Calculated properties

Within LDA, SnWPt2S4Se4 [C2/m] (remark: doubtful: it includes the strain energy of another functional's geometry) is found to have a formation energy referenced to the P-3m1 phases of SnPtS2Se2 and WPtS2Se2 of -20.21 meV per atom.